Simulation summary

Task: estimate the hybrid DFT (HSE06) result for aluminum-site palladium in sapphire (aluminum(III) oxide) (charge 0, spin 1/2, about C1 symmetry, nucleus: Al with 6 O at 1.85 to 1.98 Å, 2.81 Å from the atom with the most spin) (remark: the isotropic part lacks core polarization).
Answer: ²⁷Al principal hyperfine constant A_ii (smallest in magnitude) -3.80 MHz, intermediate-magnitude principal component of A(²⁷Al) -5.44 MHz and largest-magnitude principal component of A(²⁷Al) -5.84 MHz